## Al2AsSb (P-4m2), +2% biaxial strain in the (001) plane
PBEsol results
CBM effective mass: 0.12 m_0